{"compound": "H3O⁺-assisted aqueous hydrolysis of the Hf-O bond in the Hf silicate cluster HfF3-OSi(OH)3", "system": "1 M etchant, +3 explicit H2O, hydrolytic cleavage", "method": "r2SCAN-D4/SMD//B3LYP-D4", "remark": "this method missed its lab check; includes the metal's uptake of water; the metal may hold too few waters; forms with a further bridge, which can be much lower, were left out", "activation free energy ΔG‡ for breaking the Hf-O bond at 25 °C (referenced to infinitely separated reactants) [kJ mol⁻¹]": -38.5}
{"compound": "Si-Ge bond oxidation by H2O2 + HCl in water (SiGe, cluster model Si(GeH3)3-GeH3)", "system": "3 extra waters included explicitly, relative to the preassociated etchant at 1 M, single-step oxidation path", "method": "ωB97M-V/SMD//B3LYP-D4", "remark": "this method missed its lab check; probably too high, as this functional overestimates saddles with a long O-O bond", "GTS − G_reactants (separated reactants) for forming Si-O and Ge-O, breaking Si-Ge and O-O and transferring 2 H, at 25 °C [kJ mol⁻¹]": 151.3}
{"compound": "wet-chemical oxidation of the Ge-Ge bond in the germanium model cluster GeH2(GeH3)-GeH3 by aqueous H2O2 containing HF", "system": "3 extra waters included explicitly, relative to the preassociated etchant at 1 M, single-step oxidation path", "method": "r2SCAN-D4/SMD//B3LYP-D4", "remark": "this method missed its lab check", "relative Gibbs energy of the TS referenced to separated reactants (2 Ge-O bonds formed, Ge-Ge bond broken, O-O bond broken, 2 H transferred, 25 °C) [kJ mol⁻¹]": 101.0}
{"compound": "water-phase oxidation of Ge-H in the SiGe model cluster GeH(SiH3)2-H by H2O2 with NH3", "system": "3 extra waters included explicitly, relative to the preassociated etchant at 1 M, single-step oxidation path", "method": "ωB97M-V/SMD//B3LYP-D4", "remark": "this method missed its lab check; probably too high, as this functional overestimates saddles with a long O-O bond", "free-energy barrier relative to infinitely separated reactants, Ge-O forms, H-O forms, Ge-H breaks, O-O breaks, H transfer, 25 °C [kJ mol⁻¹]": 153.9}
{"compound": "wet-etch step in which aqueous OH⁻ breaks the Nb-O bond of the Nb2O5 cluster model NbO(OH)2-ONbO(OH)2", "system": "1 M etchant, +3 explicit H2O, hydrolytic cleavage", "method": "LC-ωPBE-D3(BJ)/SMD//B3LYP-D4", "remark": "this method missed its lab check; in ωB97M-V/SMD it lies below a neighboring minimum, so is no barrier from that side; includes the metal's uptake of water; the metal may hold too few waters; forms with a further bridge, which can be much lower, were left out", "activation free energy ΔG‡ for breaking the Nb-O bond at 25 °C (referenced to infinitely separated reactants) [kJ mol⁻¹]": -48.5}
{"compound": "aqueous cleavage of the Sn-O bond of Sn(CH3)2(OH)-OSn(OH)2CH3 (a cluster model of a tin-oxo resist) by water", "system": "hydrolytic cleavage in neat water with 3 additional explicit waters", "method": "ωB97M-V/C-PCM//B3LYP-D4", "remark": "this method missed its lab check; no saddle was found, so a constrained structure stands in for it; includes the metal's uptake of water; the metal may hold too few waters; forms with a further bridge, which can be much lower, were left out", "activation free energy ΔG‡ for breaking the Sn-O bond at 25 °C (referenced to infinitely separated reactants) [kJ mol⁻¹]": 25.0}
{"compound": "Si-Br cleavage reaction between the OH⁻ anion and halogen-etched silicon in aqueous media (cluster model: Si(SiH3)3-Br)", "system": "with 2 extra water molecules treated explicitly, 1 mol L⁻¹ etchant, direct pathway involving no adduct", "method": "r2SCAN-D4/SMD//B3LYP-D4", "remark": "this method missed its lab check; no saddle was found, so a constrained structure stands in for it", "relative free energy of the TS (Si-O formation and Si-Br cleavage, separated reactants = 0, 25 °C) [kJ mol⁻¹]": 33.7}
{"compound": "Ge-Ge bond oxidation of GeH2(GeH3)-GeH3 (germanium cluster model) by H2O2 with F⁻ in aqueous solution", "system": "3 extra waters included explicitly, relative to the preassociated etchant at 1 M, single-step oxidation path", "method": "ωB97M-V/SMD//B3LYP-D4", "remark": "this method missed its lab check", "transition-state Gibbs free energy relative to separated reactants, formation of 2 Ge-O bonds with Ge-Ge and O-O cleavage and H transfer at 25 °C [kJ mol⁻¹]": 167.5}